Task: estimate the DFT (r2SCAN) result for NaInGeO4 (Pnma, #62).
Answer: mean atomic volume 12.7 Å³/atom

Q: What does hybrid DFT (HSE06) give for Ba2Cu (P63/mmc, #194)?
A: The calculated band gap is 0.00 eV.

Q: What does DFT (r2SCAN) give for ZnThSe3 (Cmcm, #63)?
A: The calculated band gap is 1.11 eV.

Task: estimate the DFT (r2SCAN) result for the (100) surface of Ca3Sc4O9 (Amm2).
Answer: surface energy σ 1.62 J/m^2